formula	system	functional	remark	NQCC C_Q for ¹⁷O [MHz]
a-InGaZnO<sub>4</sub> obtained at a quenching rate of 270 K ps⁻¹	O atom (bonded to 1 In and 2 Ga; 1.66 Å from the defect) at interstitial H (charge +1; as a hydroxyl; nearest metals Zn at 2.3 Å, Zn at 2.4 Å, Ga at 2.5 Å, Ga at 2.8 Å and In at 3.2 Å)	HSE06 on r2SCAN geometries	such values missed their lab check; a learned potential made the glass	5.30